First-principles data

[DFT (r2SCAN)] GaY3O6 (Cmc2_1), (110) facet: non-dissociative H2O adsorption energy with the r2SCAN functional = -1.17 eV
[r2SCAN+U] Mo2MgO7 (P2_1/c): shear modulus = 18 GPa, Young's modulus E = 45 GPa
[r2SCAN+rVV10] Tl3TaTe4 (I-43m): cell volume per atom = 35.7 Å3/atom
[DFT (r2SCAN)] Fe6CoAl (P4/mmm) (remark: 38% if the elements aren't told apart): fraction of the Wulff shape covered by the predominant {hkl} family = 22 %
[a hydrogen-like model (on r2SCAN+rVV10's band mass)] PbS (Pnma), Bi on Pb's site (remark: a hydrogen-like estimate): ionisation energy of the defect's deepest level with respect to the closer band edge = 0.00 eV, dopant donor ionization energy EC − ED = 0.00 eV
[r2SCAN+U] Mn15HgO4F24 (Cm): total magnetic moment per atom = 0.00 Bohr magnetons per atom
[DFT (r2SCAN)] Cu3Pd4Si (I4/mmm), (116) facet: γ_surf = 1.59 J m⁻²
[hybrid DFT (HSE06)] SrAg2SiS4 (I222): Nv*K* for holes (HSE06) = 1.1, HSE06 hole effective mass along the lightest direction = 0.30 m_0, HSE06 hole effective mass along the heaviest direction = 0.72 m_0, minimum same-k energy spacing between the topmost valence band and the next near the valence band maximum in HSE06 = 1.76 eV, assured valence-band Fermi surface complexity factor Nv*K* from HSE06 = 1.1, assured DOS mass md* for holes from HSE06 = 0.43 m_0